{"formula": "SnSb2Te4", "sg": "R-3m", "case": "Re_{Sb}, 1 in 8", "xc": "DFT-HSE06", "remark": "doubtful: it includes the strain energy of another functional's geometry", "energy of substitution [eV]": 1.95}
{"formula": "Hf5NbN6", "sg": "P-6m2", "case": "C_{N} (site 3 of 3), 1 in 24", "xc": "MACE-MPA-0 (machine-learned potential)", "energy of substitution [eV]": 1.56}
{"formula": "La2Pt3Zn2", "sg": "P21/m", "case": "Li_{Zn}, 1 in 8", "xc": "DFT-PBEsol", "energy of substitution [eV]": 0.20}
{"formula": "α-P3N5", "sg": "C2/c", "case": "Se substituting for N (site 2 of 3), 1 in 20", "xc": "rMS-RPBEl", "remark": "doubtful: it includes the strain energy of another functional's geometry", "energy of substitution [eV]": 4.79}
{"formula": "V2GaC", "sg": "P63/mmc", "case": "F_{C}, 1 in 8", "xc": "DFT-HSE06", "energy of substitution [eV]": 0.95}
{"formula": "MgHgZnSe3", "sg": "P3m1", "case": "Tl_{Hg}, 1 in 4", "xc": "DFT-r2SCAN", "energy of substitution [eV]": 0.50}
{"formula": "Cs3MnH5", "sg": "I4/mcm", "case": "K_{Cs} (8-fold site), 1 in 12", "xc": "DFT-r2SCAN", "energy of substitution [eV]": 0.13}
{"formula": "rock-salt HfC", "sg": "Fm-3m", "case": "Li substituting for Hf, 1 in 16", "xc": "r2SCAN-L", "energy of substitution [eV]": 5.78}
{"formula": "Mo2RuAl5", "sg": "P4/mmm", "case": "Fe_{Ru}, 1 in 4", "xc": "DFT-r2SCAN", "remark": "doubtful: the cells may be in different spin or electronic states, so their differences needn't come from the stated change", "energy of substitution [eV]": -0.51}
{"formula": "Ca3Al2Si2", "sg": "C2/m", "case": "Ge_{Al}, 1 in 10", "xc": "DFT-HSE06", "energy of substitution [eV]": -0.23}
{"formula": "Au7Zn", "sg": "Fm-3m", "case": "In_{Zn}, 1 in 4", "xc": "DFT-HSE06", "remark": "doubtful: it includes the strain energy of another functional's geometry", "energy of substitution [eV]": -0.03}
{"formula": "ZrRuNiIn", "sg": "F-43m", "case": "V substituting for Zr, 1 in 8", "xc": "DFT-r2SCAN", "energy of substitution [eV]": 1.38}
{"formula": "Ag2Ga2Se3Te", "sg": "C2", "case": "P_{Se} (site 1 of 2), 1 in 12", "xc": "DFT (LDA)", "remark": "doubtful: it includes the strain energy of another functional's geometry", "energy of substitution [eV]": 1.10}
{"formula": "BaPt2P", "sg": "I41/amd", "case": "C_{P}, 1 in 8", "xc": "DFT-PBEsol", "energy of substitution [eV]": 2.64}
{"formula": "HfZrAl4", "sg": "F-43m", "case": "Sc_{Zr}, 1 in 4", "xc": "SevenNet-l3i5 (machine-learned potential)", "energy of substitution [eV]": 0.23}
{"formula": "MgO2", "sg": "Pa-3", "case": "B_{O}, 1 in 32", "xc": "BLYP", "remark": "doubtful: it includes the strain energy of another functional's geometry", "energy of substitution [eV]": 2.68}